Calculated properties

Crystal	Space group	Case	experiment	Method	Remark	Result
monoclinic ordered In0.75Al0.25Sb	Cm, #8	Sb-site Sn (Sn_{Sb}) (site 7 of 8), sublattice concentration 1/16	-	PET-OMAD-S (machine-learned potential)	-	substitution energy 0.73 eV
tetragonal ordered YOBr0.5I0.5	P4mm, #99	-	-	DFT-LDA	-	atomic volume 20.6 Å^3/atom
tetragonal PtNiRu2	P4mm, #99	-	-	GGA-PBEsol	-	atomic volume 13.1 Å^3/atom
monoclinic ordered Ga0.4Al0.6P0.2Sb0.3As0.5	C2, #5	-	-	MACE-MPA-0 (machine-learned potential)	-	formation energy -0.34 eV/atom
orthorhombic CrPdAs(001) surface	Pnma, #62	11.3 Å thick	-	r²SCAN	doubtful: it includes the strain energy of another functional's geometry	specific surface energy 1.19 J m⁻²
monoclinic GeSi5(010) surface	P21/m, #11	7.7 Å film with H-terminated surfaces	-	GGA-PBEsol	-	electron affinity (EA) 3.56 eV
LaYAgCu	P4mm	Cd substituting for Cu, 1 in 8	-	r²SCAN	-	density of states N(E) averaged over approximately EF ± 0.4 eV 0.815 states/eV per atom
Fe2Pd8Au	C2/m	(001) surface, 11.8 Å film	-	r²SCAN	-	net magnetic moment μ 0.86 μB/atom
MgZn7SSe7	Cm	neutral Mg interstitial, 32-atom cell	-	HSE	-	computed largest energy gap near the Fermi level 1.353 eV; computed gap between the highest occupied and lowest unoccupied levels 0.915 eV
Ti4Rh4AsP3	P-43m	-	-	DD-RSH-CAM	-	computed band gap 1.56 eV
rhombohedral InNiO3(11-20) surface	R3c, #161	5.2 Å thick	-	r2SCAN+rVV10	-	net magnetic moment μ 0.20 μB/atom
CdZnO2	R3m	Se substituting for O (next to 3 Cd and 1 Zn), 1 in 16	-	HSE	-	computed largest energy gap near the Fermi level 0.527 eV; computed gap between the highest occupied and lowest unoccupied levels 0.527 eV
orthorhombic CsSnF3(010) surface	Pnma, #62	9.0 Å thick	-	r²SCAN	-	ionization energy 5.53 eV
hexagonal NbAu2	P6/mmm, #191	Nb-site Ga (Ga_{Nb}), sublattice concentration 1/9	-	N12	-	density of states N(E) averaged over approximately EF ± 0.4 eV 0.484 states/eV per atom
hexagonal Hf2Co3Ge(10-10) surface	P63/mmc, #194	8.6 Å thick	-	r²SCAN	-	mean distance to the closest neighbouring atom 2.491 Å; slab thickness d between the centres of the outermost atoms 7.312 Å; min. internuclear distance 2.289 Å
orthorhombic Ti5In2As	Fmmm, #69	-	-	r²SCAN	-	density of states N(E) averaged over approximately EF ± 0.4 eV 0.769 states/eV per atom
tetragonal CeSbTe	P4/nmm, #129	-	-	WC	-	density of states N(E) averaged over approximately EF ± 0.2 eV 3.351 states/eV per atom; spin polarization near the Fermi level 85.95 %; largest atomic spin magnetic moment 0.612 Bohr magnetons
tetragonal NiCuZnAl(110) surface	P4mm, #99	6.1 Å thick	-	HSE	-	computed band gap 0.00 eV
trigonal Rh2Pd7(10-10) surface	P-31m, #162	12.3 Å thick	-	GGA-PBEsol	-	specific surface energy 2.23 J m⁻²
Al	-	substitutional Ta impurity (Ta_{Al}), dopant: Ta, 6.25%	-	GGA-PBEsol	-	density of states N(E) averaged over approximately EF ± 0.4 eV 0.455 states/eV per atom
monoclinic Sn5Se6	C2/m, #12	Sn-site In (In_{Sn}) (site 3 of 3), dopant: In, 5%	-	HSE	-	density of states N(E) averaged over approximately EF ± 0.4 eV 0.322 states/eV per atom
Ti2Ta2Zn	Fmmm	(010) surface, 4.3 Å film	-	GGA-PBEsol	-	work function Φ 4.28 eV
hexagonal Ni2Ge	P-62m, #189	neutral Ge vacancy (V_{Ge}) (site 1 of 2), 27-atom host supercell	-	HSE12s	-	density of states N(E) averaged over approximately EF ± 0.4 eV 0.390 states/eV per atom
hexagonal Y10In3Te3	P-62m, #189	Te-site S (S_{Te}), sublattice concentration 1/6	-	r2SCAN+rVV10	-	density of states N(E) averaged over approximately EF ± 0.4 eV 0.670 states/eV per atom
tetragonal Ti3MnRh2	P4/mmm, #123	Ti-site Zr (Zr_{Ti}) (14-fold site), sublattice concentration 1/12	-	r²SCAN	-	substitution energy 0.55 eV
stannite Cu2CdSnSe4	I-42m	Te substituting for Se, 1 in 16	undoped Cu2CdSnSe4 (stannite, I-42m): band gap = 0.94 eV (direct)	HSE	doubtful	computed largest energy gap near the Fermi level 0.609 eV
orthorhombic Cu3Au5	Amm2, #38	-	-	r²SCAN	-	crystallographic density Dx 15.78 g/cm3; mean distance to the closest neighbouring atom 2.719 Å; unit-cell parameter a 4.583 Å; b 5.725 Å; c 9.431 Å; average bond length from Cu to its 12 closest atoms 2.794 Å
tetragonal CoTe	P4/nmm, #129	two-dimensional crystal, 3-layer stack	-	r2SCAN+rVV10	-	cleavage energy 0.58 J m⁻²
TlSe-type TlS(100) surface	-	7.7 Å thick	-	r²SCAN	-	mean distance to the closest neighbouring atom 2.718 Å; slab thickness d between the centres of the outermost atoms 6.608 Å; min. internuclear distance 2.519 Å
monoclinic Sr4GaBi	C2/c, #15	-	-	r²SCAN	-	unit-cell parameter a 10.44 Å; b 14.96 Å; c 7.314 Å
tetragonal MgHf4N5(001) surface	I4/m, #87	8.9 Å thick	-	HSE	-	work function Φ 1.57 eV
CdInPSe	R3m	(11-20) surface, 6.3 Å film	-	HSE	-	specific surface energy 0.52 J m⁻²